DFT results

formula	symmetry	case	functional	remark	result
HfTa3C2As2	P3m1	-	DFT-HSE06	-	D(E) averaged from about 0.2 eV below to about 0.2 eV above E_F 0.209 states/eV per atom
AmCl3	P6_3/m, No. 176	-	DFT-PBEsol	doubtful	D(E) averaged from about 0.2 eV below to about 0.2 eV above E_F 1.856 states/eV per atom; spin polarization around the Fermi energy 100 %
HfZrVN3	Imm2, No. 44	-	DFT-HSE06	-	D(E) averaged from about 0.2 eV below to about 0.2 eV above E_F 0.147 states/eV per atom; spin polarization around the Fermi energy -31.40 %; largest on-site spin moment 2.103 μB
BaSrPtZn	R3m	-	DFT-HSE06	-	D(E) averaged from about 0.2 eV below to about 0.2 eV above E_F 0.503 states/eV per atom
Hf2Co4Ga3	C2/m	(010) surface, 4.3 Å film	DFT-r2SCAN	-	D(E) averaged from about 0.2 eV below to about 0.2 eV above E_F 0.591 states/eV per atom; spin polarization around the Fermi energy -24.17 %; largest on-site spin moment 1.043 μB
Mg4Rh2SnGe	P-6m2, No. 187	(11-20) surface plane, 6.6 Å thick film	DFT-HSE06	-	D(E) averaged from about 0.2 eV below to about 0.2 eV above E_F 0.410 states/eV per atom
alpha-Ta	-	-	DFT-r2SCAN	-	D(E) averaged from about 0.2 eV below to about 0.2 eV above E_F 1.276 states/eV per atom; ⟨v_F⟩ 6.140 10⁵ m/s
IrPt2B2	C2/m, No. 12	(001) surface plane, 10.8 Å thick film	DFT-r2SCAN	-	D(E) averaged from about 0.2 eV below to about 0.2 eV above E_F 0.347 states/eV per atom
BaMgCu2	P6_3/mmc, No. 194	(10-10) surface plane, 7.8 Å thick film	HSE12	doubtful	D(E) averaged from about 0.2 eV below to about 0.2 eV above E_F 0.380 states/eV per atom
HfPdCuSi2	I-4m2, No. 119	(100) surface plane, 5.6 Å thick film	HSE12s	-	D(E) averaged from about 0.2 eV below to about 0.2 eV above E_F 0.519 states/eV per atom
NbRu3Ge2	P4/mmm	(110) surface, 10.6 Å film	DFT-PBEsol	-	D(E) averaged from about 0.2 eV below to about 0.2 eV above E_F 0.486 states/eV per atom
MgNi2H3	Cmce, No. 64	(110) surface plane, 8.0 Å thick film	DFT-PBEsol	-	D(E) averaged from about 0.2 eV below to about 0.2 eV above E_F 0.301 states/eV per atom
LaCu2GaSn	P4/nmm, No. 129	(100) surface plane, 4.4 Å thick film	DFT-r2SCAN	-	D(E) averaged from about 0.2 eV below to about 0.2 eV above E_F 0.811 states/eV per atom
Ti6Ni2N	C2/m, No. 12	-	OFR2	-	D(E) averaged from about 0.2 eV below to about 0.2 eV above E_F 0.840 states/eV per atom
TiRuO4	P21/c	(001) surface, 9.7 Å film	DFT-r2SCAN	-	D(E) averaged from about 0.2 eV below to about 0.2 eV above E_F 0.325 states/eV per atom
Pt7ZnSi2	I4/mmm, No. 139	(100) surface plane, 5.9 Å thick film	DFT-HSE06	-	D(E) averaged from about 0.2 eV below to about 0.2 eV above E_F 0.309 states/eV per atom
PdHg	P2_13, No. 198	(001) surface plane, 7.8 Å thick film	r²SCAN+D3(BJ)-ATM+SOC	-	D(E) averaged from about 0.2 eV below to about 0.2 eV above E_F 0.355 states/eV per atom
V3Mo	Cmcm, No. 63	(110) surface plane, 4.9 Å thick film	DFT-r2SCAN	-	D(E) averaged from about 0.2 eV below to about 0.2 eV above E_F 1.015 states/eV per atom
Ti3MoCo2	-	thin (101)-oriented layer, around 9 Å thick, {310} surface in the parent cubic setting, substitutional Ir on the outermost Co sites	DFT (LDA)	-	D(E) averaged from about 0.2 eV below to about 0.2 eV above E_F 1.184 states/eV per atom; largest on-site spin moment 0.001 μB
MgY2Au	P4/mmm, No. 123	-	DFT-PBEsol	-	D(E) averaged from about 0.2 eV below to about 0.2 eV above E_F 0.844 states/eV per atom; ⟨v_F⟩ 3.161 10⁵ m/s; modulus of rigidity (Hill average) 28.16 GPa; Young's modulus E in the Hill approximation 73.01 GPa; second-order elastic constant C11 93.89 GPa; second-order elastic constant C12 59.63 GPa
Sc5CoGa4	P4/mmm, No. 123	(110) surface plane, 6.8 Å thick film	DFT-PBEsol	-	D(E) averaged from about 0.2 eV below to about 0.2 eV above E_F 0.902 states/eV per atom; largest on-site spin moment 0.338 μB
BaAgSn	P4/nmm, No. 129	(100) surface plane, 7.3 Å thick film	DFT-HSE06	doubtful	D(E) averaged from about 0.2 eV below to about 0.2 eV above E_F 0.667 states/eV per atom
Nb5Al	Cmmm	(010) surface, 6.8 Å film	HSEsol	-	D(E) averaged from about 0.2 eV below to about 0.2 eV above E_F 1.115 states/eV per atom
LaScAl2	P4/mmm, No. 123	(110) surface plane, 12.5 Å thick film	DFT (LDA)	-	D(E) averaged from about 0.2 eV below to about 0.2 eV above E_F 0.763 states/eV per atom